Simulation summary

Zr₅Pb₃Sn (P6₃/mcm) (crystal structure from r2SCAN) was studied in PBEsol + Boltzmann transport with a constant mean free path (remark: the same calculation in r2SCAN missed its lab check; so anisotropic that a polycrystal's value can lie far from the mean), where its single-band carrier concentration at 295 K from the absolute value of the mean RH equals 2.13 ×10²² cm⁻³ and its Hall mobility μH at 295 K per nanometer of mean free path equals 1.23 cm² V⁻¹ s⁻¹.
Within PBEsol + Boltzmann transport with a constant mean free path, LaMgSi₂ (I4₁/amd) (crystal structure from r2SCAN) (remark: the same calculation in r2SCAN missed its lab check; so anisotropic that a polycrystal's value can lie far from the mean) is found to have a single-band carrier concentration at 295 K from the absolute value of the mean RH of 2.06 ×10²² cm⁻³ and a Hall mobility μH at 295 K per nanometer of mean free path of 0.932 cm² V⁻¹ s⁻¹.
Hf₂Ni₂Sn (P4/mbm) (crystal structure from r2SCAN) was studied in PBEsol + Boltzmann transport with a constant mean free path (remark: the same calculation in r2SCAN missed its lab check; so anisotropic that a polycrystal's value can lie far from the mean), where its single-band carrier concentration at 295 K from the absolute value of the mean RH equals 2.16 ×10²² cm⁻³ and its Hall mobility μH at 295 K per nanometer of mean free path equals 1.72 cm² V⁻¹ s⁻¹.
Cs₅Hg₁₉ (I4/m) (crystal structure from r2SCAN) was studied in r2SCAN with spin–orbit coupling + Boltzmann transport with a constant mean free path (remark: the same calculation in r2SCAN missed its lab check), where its single-band carrier concentration at 295 K from the absolute value of the mean RH equals 0.211 ×10²² cm⁻³ and its Hall mobility μH at 295 K per nanometer of mean free path equals 6.09 cm² V⁻¹ s⁻¹.
Within r2SCAN + Boltzmann transport with a constant mean free path, platinum(II,IV) oxide (Pt₃O₄) (Pm3̄n) (crystal structure from r2SCAN) (remark: this method missed its lab check; the bands' parts of the mean Hall coefficient nearly cancel, so unequal scattering could change even its sign) is found to have a single-band carrier concentration at 295 K from the absolute value of the mean RH of 6.22 ×10²² cm⁻³ and a Hall mobility μH at 295 K per nanometer of mean free path of 0.600 cm² V⁻¹ s⁻¹.
boron carbide (B₁₃C₂) (crystal structure from r2SCAN) was studied in LAK + Boltzmann transport with a constant mean free path (remark: the same calculation in r2SCAN missed its lab check), where its single-band carrier concentration at 295 K from the absolute value of the mean RH equals 4.09 ×10²² cm⁻³ and its Hall mobility μH at 295 K per nanometer of mean free path equals 0.837 cm² V⁻¹ s⁻¹.
La₃V₂N₆ (I4/mmm) (crystal structure from r2SCAN) was studied in HSE06 + Boltzmann transport with a constant mean free path (remark: the same calculation in r2SCAN missed its lab check; so anisotropic that a polycrystal's value can lie far from the mean; numerically unsure, as it hardly conducts in one direction), where its single-band carrier concentration at 295 K from the absolute value of the mean RH equals 0.820 ×10²² cm⁻³.
Within PBEsol + Boltzmann transport with a constant mean free path, Zr₅Rh₂In₄ (Pbam) (at the r2SCAN equilibrium geometry, lattice constants ordered c < a < b) (remark: the same calculation in r2SCAN missed its lab check; so anisotropic that a polycrystal's value can lie far from the mean) is found to have a single-band carrier concentration at 295 K from the absolute value of the mean RH of 0.278 ×10²² cm⁻³ and a Hall mobility μH at 295 K per nanometer of mean free path of 6.48 cm² V⁻¹ s⁻¹.
Mo3Ni2N (P4132) (r2SCAN structure) was studied in HSE06 + Boltzmann transport with a constant mean free path (remark: the same calculation in r2SCAN missed its lab check; may not be converged), where its single-band carrier concentration at 295 K from the absolute value of the mean RH equals 1.47 ×10²² cm⁻³ and its Hall mobility μH at 295 K per nanometer of mean free path equals 0.997 cm² V⁻¹ s⁻¹.
Within HSE06 + Boltzmann transport with a constant mean free path, Sc₆Pb₅ (Ibam) (at the r2SCAN equilibrium geometry, lattice constants ordered c < a < b) (remark: the same calculation in r2SCAN missed its lab check) is found to have a single-band carrier concentration at 295 K from the absolute value of the mean RH of 0.881 ×10²² cm⁻³ and a Hall mobility μH at 295 K per nanometer of mean free path of 1.61 cm² V⁻¹ s⁻¹.
Heusler Cu₂TiIn (Fm3̄m) (crystal structure from r2SCAN) was studied in PBEsol + Boltzmann transport with a constant mean free path (remark: the same calculation in r2SCAN missed its lab check), where its single-band carrier concentration at 295 K from the absolute value of the mean RH equals 2.85 ×10²² cm⁻³ and its Hall mobility μH at 295 K per nanometer of mean free path equals 1.77 cm² V⁻¹ s⁻¹.
Ni₈Bi₈SI (P4) (crystal structure from r2SCAN) was studied in PBEsol + Boltzmann transport with a constant mean free path (remark: the same calculation in r2SCAN missed its lab check; so anisotropic that a polycrystal's value can lie far from the mean), where its single-band carrier concentration at 295 K from the absolute value of the mean RH equals 1.80 ×10²² cm⁻³ and its Hall mobility μH at 295 K per nanometer of mean free path equals 1.24 cm² V⁻¹ s⁻¹.
Within HSE06 + Boltzmann transport with a constant mean free path, Ca₆Cu₂Sn₇ (C2/m) (relaxed using the r2SCAN functional, b the shortest axis and a the longest) (remark: the same calculation in r2SCAN missed its lab check; so anisotropic that a polycrystal's value can lie far from the mean; numerically unsure, as it hardly conducts in one direction) is found to have a single-band carrier concentration at 295 K from the absolute value of the mean RH of 0.542 ×10²² cm⁻³.
LiSr₂Ge₃ (Fddd) (r2SCAN-relaxed structure, a < b < c) was studied in r2SCAN with spin–orbit coupling + Boltzmann transport with a constant mean free path (remark: the same calculation in r2SCAN missed its lab check; its Fermi surface is small, so slight doping could change this greatly; so anisotropic that a polycrystal's value can lie far from the mean), where its single-band carrier concentration at 295 K from the absolute value of the mean RH equals 0.293 ×10²² cm⁻³ and its Hall mobility μH at 295 K per nanometer of mean free path equals 1.24 cm² V⁻¹ s⁻¹.
Within r2SCAN with spin–orbit coupling + Boltzmann transport with a constant mean free path, NbPtGe (Pnma) (r2SCAN-optimized geometry with lattice parameters b < a < c) (remark: the same calculation in r2SCAN missed its lab check) is found to have a single-band carrier concentration at 295 K from the absolute value of the mean RH of 2.03 ×10²² cm⁻³ and a Hall mobility μH at 295 K per nanometer of mean free path of 1.34 cm² V⁻¹ s⁻¹.
Within LAK + Boltzmann transport with a constant mean free path, B2 ScCd (crystal structure from r2SCAN) (remark: the same calculation in r2SCAN missed its lab check) is found to have a single-band carrier concentration at 295 K from the absolute value of the mean RH of 4.30 ×10²² cm⁻³ and a Hall mobility μH at 295 K per nanometer of mean free path of 1.22 cm² V⁻¹ s⁻¹.
Within r2SCAN with spin–orbit coupling + Boltzmann transport with a constant mean free path, La₃Sn₅ (Cmcm) (r2SCAN-optimized geometry with lattice parameters b < a < c) (remark: the same calculation in r2SCAN missed its lab check) is found to have a single-band carrier concentration at 295 K from the absolute value of the mean RH of 1.04 ×10²² cm⁻³ and a Hall mobility μH at 295 K per nanometer of mean free path of 2.06 cm² V⁻¹ s⁻¹.
Within PBEsol + Boltzmann transport with a constant mean free path, rutile tantalum dioxide (crystal structure from r2SCAN) (remark: the same calculation in r2SCAN missed its lab check; the lattice has imaginary phonons at 295 K in one or more functionals; so anisotropic that a polycrystal's value can lie far from the mean) is found to have a single-band carrier concentration at 295 K from the absolute value of the mean RH of 3.75 ×10²² cm⁻³ and a Hall mobility μH at 295 K per nanometer of mean free path of 1.46 cm² V⁻¹ s⁻¹.
Sc₂Pd (Fd3̄m) (crystal structure from r2SCAN) was studied in LAK + Boltzmann transport with a constant mean free path (remark: the same calculation in r2SCAN missed its lab check; it has a gap, or nearly one, in some functional, so may be no metal), where its single-band carrier concentration at 295 K from the absolute value of the mean RH equals 53.8 ×10²² cm⁻³ and its Hall mobility μH at 295 K per nanometer of mean free path equals 0.0283 cm² V⁻¹ s⁻¹.
Within r2SCAN + Boltzmann transport with a constant mean free path, rock-salt tin antimonide (Fm3̄m) (crystal structure from r2SCAN) (remark: this method missed its lab check; without dispersion, so weakly bound layers or chains may lie too far apart) is found to have a single-band carrier concentration at 295 K from the absolute value of the mean RH of 5.02 ×10²² cm⁻³ and a Hall mobility μH at 295 K per nanometer of mean free path of 1.25 cm² V⁻¹ s⁻¹.
CaIr₃Si₇ (R3̄c) (crystal structure from r2SCAN) was studied in LAK + Boltzmann transport with a constant mean free path (remark: the same calculation in r2SCAN missed its lab check), where its single-band carrier concentration at 295 K from the absolute value of the mean RH equals 1.32 ×10²² cm⁻³ and its Hall mobility μH at 295 K per nanometer of mean free path equals 1.50 cm² V⁻¹ s⁻¹.
MgAu₂Ga (P6₃/mmc) (crystal structure from r2SCAN) was studied in r2SCAN with spin–orbit coupling + Boltzmann transport with a constant mean free path (remark: the same calculation in r2SCAN missed its lab check; so anisotropic that a polycrystal's value can lie far from the mean), where its single-band carrier concentration at 295 K from the absolute value of the mean RH equals 1.94 ×10²² cm⁻³ and its Hall mobility μH at 295 K per nanometer of mean free path equals 2.19 cm² V⁻¹ s⁻¹.
Within HSE06 + Boltzmann transport with a constant mean free path, La₃In₄Ge (I4/mcm) (crystal structure from r2SCAN) (remark: the same calculation in r2SCAN missed its lab check; the mean Hall coefficient's sign depends on the scattering that is assumed) is found to have a single-band carrier concentration at 295 K from the absolute value of the mean RH of 13.3 ×10²² cm⁻³ and a Hall mobility μH at 295 K per nanometer of mean free path of 0.157 cm² V⁻¹ s⁻¹.
Within LAK + Boltzmann transport with a constant mean free path, β-molybdenum ditelluride (r2SCAN-optimized geometry with lattice parameters b < a < c) (remark: the same calculation in r2SCAN missed its lab check; without dispersion, so weakly bound layers or chains may lie too far apart; its Fermi surface is small, so slight doping could change this greatly; so anisotropic that a polycrystal's value can lie far from the mean) is found to have a single-band carrier concentration at 295 K from the absolute value of the mean RH of 0.0889 ×10²² cm⁻³ and a Hall mobility μH at 295 K per nanometer of mean free path of 4.57 cm² V⁻¹ s⁻¹.
hexagonal vanadium diboride (crystal structure from r2SCAN) was studied in LAK + Boltzmann transport with a constant mean free path (remark: the same calculation in r2SCAN missed its lab check), where its single-band carrier concentration at 295 K from the absolute value of the mean RH equals 25.2 ×10²² cm⁻³ and its Hall mobility μH at 295 K per nanometer of mean free path equals 0.345 cm² V⁻¹ s⁻¹.
Within r2SCAN with spin–orbit coupling + Boltzmann transport with a constant mean free path, Ca₂Ag₇ (Cmcm) (r2SCAN-optimized geometry with lattice parameters b < a < c) (remark: the same calculation in r2SCAN missed its lab check) is found to have a single-band carrier concentration at 295 K from the absolute value of the mean RH of 1.66 ×10²² cm⁻³ and a Hall mobility μH at 295 K per nanometer of mean free path of 2.24 cm² V⁻¹ s⁻¹.
Within HSE06 + Boltzmann transport with a constant mean free path, SrAu3Ge (P4/nmm) (r2SCAN structure) (remark: the same calculation in r2SCAN missed its lab check) is found to have a single-band carrier concentration at 295 K from the absolute value of the mean RH of 1.91 ×10²² cm⁻³ and a Hall mobility μH at 295 K per nanometer of mean free path of 2.32 cm² V⁻¹ s⁻¹.
Li₇Ge₂ (Cmmm) (at the r2SCAN equilibrium geometry, lattice constants ordered c < a < b) was studied in HSE06 + Boltzmann transport with a constant mean free path (remark: the same calculation in r2SCAN missed its lab check; so anisotropic that a polycrystal's value can lie far from the mean), where its single-band carrier concentration at 295 K from the absolute value of the mean RH equals 2.01 ×10²² cm⁻³ and its Hall mobility μH at 295 K per nanometer of mean free path equals 0.617 cm² V⁻¹ s⁻¹.
Within PBEsol + Boltzmann transport with a constant mean free path, zirconium carbosulfide MAX phase (P6₃/mmc) (crystal structure from r2SCAN) (remark: the same calculation in r2SCAN missed its lab check; so anisotropic that a polycrystal's value can lie far from the mean) is found to have a single-band carrier concentration at 295 K from the absolute value of the mean RH of 0.330 ×10²² cm⁻³ and a Hall mobility μH at 295 K per nanometer of mean free path of 6.37 cm² V⁻¹ s⁻¹.
Rb₅Cd₂Tl₁₁ (Amm2) (r²SCAN geometry, a < c < b setting) was studied in LAK + Boltzmann transport with a constant mean free path (remark: the same calculation in r2SCAN missed its lab check; may not be converged; so anisotropic that a polycrystal's value can lie far from the mean), where its single-band carrier concentration at 295 K from the absolute value of the mean RH equals 0.0828 ×10²² cm⁻³ and its Hall mobility μH at 295 K per nanometer of mean free path equals 12.2 cm² V⁻¹ s⁻¹.
IrPdB (Fdd2) (at the r2SCAN equilibrium geometry, lattice constants ordered c < a < b) was studied in r2SCAN with spin–orbit coupling + Boltzmann transport with a constant mean free path (remark: the same calculation in r2SCAN missed its lab check), where its single-band carrier concentration at 295 K from the absolute value of the mean RH equals 5.36 ×10²² cm⁻³ and its Hall mobility μH at 295 K per nanometer of mean free path equals 0.636 cm² V⁻¹ s⁻¹.
Within LAK + Boltzmann transport with a constant mean free path, HfOsGe (P6̄2m) (crystal structure from r2SCAN) (remark: the same calculation in r2SCAN missed its lab check; so anisotropic that a polycrystal's value can lie far from the mean) is found to have a single-band carrier concentration at 295 K from the absolute value of the mean RH of 0.773 ×10²² cm⁻³ and a Hall mobility μH at 295 K per nanometer of mean free path of 5.02 cm² V⁻¹ s⁻¹.